With LAK ΔSCF on r2SCAN geometries, we obtain for a Ga atom (with a share of the trapped electrons; neighbours O at 1.85, 1.90 and 1.92 Å; nearest metal Ga at 2.45 Å; 1.62 Å from the defect) at an O vacancy with one H 2.1 Å away (charge -1; as H on metal; the missing O was bonded to 3 Ga; the metals nearest to the vacant site are Ga at 1.5 Å, Ga at 1.6 Å, Ga at 2.1 Å, Ga at 3.2 Å and Zn at 3.3 Å) in a-Ga-Zn-O (cation ratio Ga:Zn = 5:1) (remark: not checked against measurements; a learned potential made the glass; metals trap two of the electrons; without the cell's charged background, about 0.2 eV higher per unit of positive charge) a core-level Ga 2p binding-energy shift (relative to its element's mean in the defect-free film) of -0.48 eV.
Calculations on the reaction Ca-O + H2 → Ca-H + H-O of one molecule with one Ca-O bond in vitreous CaMgSi2O6 (typical Ca–O bond of 2.36 Å, with 6 O around the attacked Ca and 1 Si, 1 Mg and 1 Ca on the leaving O, at angles of 104° and 129° to the bond) with PBE0-D3(BJ) on r2SCAN+rVV10 geometries (remark: a learned potential made the glass; the attacked bond doesn't fully break) yield a calculated gap of the cell at Γ (at the transition state) of 4.96 eV and a calculated gap of the cell at Γ (in the product) of 5.24 eV.
With r2SCAN+rVV10//rev-vdW-DF2, we obtain for the reaction HCOOH* → HCO* + OH* on Rh(211) precovered with 1.7 (EtCp) per nm² (slab cell with a surface area of 1.78 nm²) (remark: the same calculation in rev-vdW-DF2 missed its lab check on clean surfaces' barriers; any barrier to entering the layer is left out; the slab's lower magnetic state isn't used) an energy of the transition state relative to the gas-phase reactant of -0.64 eV.
With r2SCAN on HSE06 geometries, we obtain for Rh substituting for Al (Rh_Al) in α-Al2O3 (charge -3, spin 1/2, about C1 symmetry, nucleus: O with 3 Al at 1.79 to 1.86 Å and 1 Rh at 2.12 Å, 2.12 Å from the atom with the most spin) (remark: this charge is never the stable one) a quadrupole coupling eQVzz/h of ¹⁷O of -1.26 MHz and a net spin on the atom (in its Voronoi cell) of 0.059 electrons.
Calculations on the etch step (*N)2SiF2 + H(g) → (*N)SiF2• + *NH (H• breaking the Si-N back bond, from the N side; once the site has reacted with 1 HF; the site also has a dative bond to *NH2) on β-Si3N4(0001) slab covered with 6.0 F/nm² and 6.0 NH/nm² (A_cell = 1.50 nm²) with HSE06-D3(BJ)//r2SCAN+rVV10 (remark: not checked against measurements; its electronic state is in doubt) yield a reaction energy (from the separated reactants to the product) of 0.92 eV.
With RPBE on r2SCAN+rVV10 geometries, we obtain for (111)-oriented polar orthorhombic ZrO2 (space group Pca2_1) between short-circuited (0001)-oriented ruthenium electrodes (6 cation planes thick, hcp Ru strained to fit the film, abrupt single-domain model, polarization counted from cubic fluorite, with 1/2 F added for each outermost cation at its top interface, polarized toward the top interface) (remark: the same calculation in HSE06 missed its lab check; rough, as the potential in the film isn't linear; the film became distorted at an interface) an electron barrier (interface that the polarization points away from) of 1.54 eV, an electron barrier (interface that the polarization points toward) of 1.72 eV, a hole barrier (interface that the polarization points away from) of 2.46 eV and a hole barrier (interface that the polarization points toward) of 2.28 eV.
Calculations on Co migration by the interstitial mechanism in cubic Sc2O3 in Ia-3 (path: the lowest for long-range travel, charge +1) with r2SCAN (remark: a rival form or path lies close; the supercell may bias an open shell's anisotropy; not checked against measurements) yield a migration barrier at a hydrostatic volume change of -1.5% of 1.581 eV, a migration barrier at a hydrostatic volume change of +1.5% of 1.439 eV, a migration barrier at -2% biaxial strain in the (001) plane in the most favourable orientation of 1.519 eV, a migration barrier at +2% biaxial strain in the (001) plane in the most favourable orientation of 1.296 eV, a migration barrier at -1% strain under uniaxial stress along [110] in the most favourable orientation of 1.453 eV and a migration barrier at +1% strain under uniaxial stress along [110] in the most favourable orientation of 1.453 eV.
With r2SCAN, we obtain for an O atom (bonded to 3 In and 1 Zn; 3.28 Å from the defect) at interstitial H (charge +1; as a hydroxyl; nearest metals Zn at 2.3 Å, Zn at 2.3 Å, In at 2.5 Å, In at 2.6 Å and In at 2.7 Å) in a-In-Zn-O (cation ratio In:Zn = 5:1) (remark: such values missed their lab check; a learned potential made the glass) a quadrupole coupling C_Q of ¹⁷O of -3.00 MHz and a field-gradient asymmetry η of 0.62.
Calculations on V_O–N complex near the a-Al2O3/a-InGaZnO4 interface (in the amorphous InGaZnO4, 0.2 Å away from interface 1) with HSE06 (remark: one site in one model; the defect moves or rebonds away from this site; its depth differs with its charge) yield a net spin moment (charge state +5) of 0.00 μB, a length of the N atom's shortest bond, to O (charge state +5) of 1.199 Å and an intrinsic atomic orbital (IAO) charge of the N atom (charge state +5) of 0.23 e.
Calculations on the surface reaction Si2H6(ads) + F(ads) → SiH3SiH2(ads) + HF(ads) on Mo(110) bearing 7.1 preadsorbed F per nm² (slab cell with a surface area of 1.12 nm²) with harmonic transition-state theory on r2SCAN+rVV10//rev-vdW-DF2 (remark: the same calculation in rev-vdW-DF2 missed its lab check on clean surfaces' barriers; the layer rearranges into a higher form than its reference, and a lower one may exist; an adsorbate has partly split; an adsorbed state may be short-lived; it may split as it lands; the barrier may be far too high, as the path may not begin at the reactant's lowest pose) yield a log10 of the forward rate constant in s⁻¹ (200 °C, per site at unit coverages) of -18.7, a log10 of the forward rate constant in s⁻¹ (300 °C, per site at unit coverages) of -13.1 and a log10 of the forward rate constant in s⁻¹ (400 °C, per site at unit coverages) of -9.1.
With rev-vdW-DF2, we obtain for S in place of one Ti atom 4.5 Å below the Si-terminated C49-TiSi2(021) surface (axes a < c < b, S relaxes off the site) (remark: the real surface would probably be partly covered by its own adatoms; metastable, as a structure with a displaced host atom lies lower) a height of S above the clean surface's top atoms of -3.27 Å, a displacement of S from the lattice site of 1.22 Å, a distance from S to the nearest Si of 2.36 Å, a distance from S to the nearest Ti of 2.79 Å, a Bader charge of S of -1.21 e and a largest displacement of a host atom of 0.83 Å.
With LAK on r2SCAN geometries, we obtain for a Zn atom (bonded to 5 O; 2.75 Å from the defect) at interstitial H (charge -1; as H on metal; nearest metals In at 1.8 Å, Ga at 2.5 Å, Zn at 2.7 Å, In at 3.0 Å and Ga at 3.1 Å) in amorphous 3:2:1 indium-gallium-zinc oxide (remark: such values missed their lab check; a learned potential made the glass; usually not the lowest form at this charge) a quadrupole coupling C_Q of ⁶⁷Zn of -23.2 MHz.